Simulation summary

| Compound | Symmetry | Case | Method | Remark | E_surf [J/m²] |
|---|---|---|---|---|---|
| (0001)-oriented Zr₆In₄C₃H₂ surface | P3m1, no. 156 | - | r2SCAN meta-GGA | - | 0.41 |
| (1 0 0)-oriented NaLiCuP surface | Pmn2₁, no. 31 | - | r2SCAN meta-GGA | - | 0.36 |
| (1 0 2)-oriented Zn₄PoSe₃ surface | I4̄2m, no. 121 | - | r2SCAN meta-GGA | - | 0.33 |
| CuAl2BO6 | Pnma | (012) surface | r²SCAN+U | may be polar | 1.42 |
| (2 0 1)-oriented FeSi-type RuSi surface | - | - | r2SCAN meta-GGA | - | 2.33 |
| (022̄1)-oriented Cd(NH₃)F₂ surface | R3m, no. 160 | - | r2SCAN meta-GGA | perhaps lowered by a distortion | 0.27 |
| Zr6Pd2Zn | I4/mmm | (109) surface | r2SCAN meta-GGA | - | 1.65 |
| (0001)-oriented Ca₂Fe₆O₁₁ surface | R32, no. 155 | - | r²SCAN+U | may be polar | 1.41 |
| WCo5 | P63/mmc | (10-12) surface | r2SCAN meta-GGA | - | 2.77 |
| (3 1 0)-oriented MnAg₃Au₂ surface | C2/m, no. 12 | - | r2SCAN meta-GGA | - | 0.99 |
| (1 1 2)-oriented HfCuAu surface | P4/nmm, no. 129 | - | r2SCAN meta-GGA | - | 1.72 |
| V2Si3As | P4/nmm | (001) surface | r2SCAN meta-GGA | - | 0.43 |
| (4 0 1)-oriented Sn₅O₆ surface | P2₁, no. 4 | - | r2SCAN meta-GGA | - | 0.49 |
| (0001)-oriented PdW₂N₃ surface | P6̄m2, no. 187 | - | DFT (PBEsol) | - | 2.20 |
| (1 0 0)-oriented ordered Na₀.₄Li₀.₆FeO₂ surface | P2₁/m, no. 11 | - | r²SCAN+U+rVV10 | - | 0.64 |
| (1 1 0)-oriented SiAs₂O₅ surface | Cmc2₁, no. 36 | - | r2SCAN meta-GGA | - | 0.03 |
| Cs2SrF4 | Pbam | (110) surface | r2SCAN meta-GGA | - | 0.26 |
| (0001)-oriented PbSb₂Te₄ surface | R3̄m, no. 166 | - | r²SCAN+rVV10 | - | 0.16 |
| SrY2Ga2O5S2 | I4/mmm | (001) surface | r²SCAN+rVV10 | - | 0.55 |
| Zn3As2Se6 | I-43m | (100) surface | r²SCAN+rVV10 | may be polar | 0.69 |
| (112̄6)-oriented lithium niobate-type MgGeO₃ surface | - | - | r2SCAN meta-GGA | - | 1.44 |
| (101̄0)-oriented WNiP₈ surface | P3̄1c, no. 163 | no spin | r2SCAN meta-GGA | - | 1.19 |
| (2 1 1)-oriented A15 Mo₃Sn surface | - | - | DFT (PBEsol) | - | 2.47 |
| YGa2 | P6/mmm | (11-22) surface | r2SCAN meta-GGA | - | 1.25 |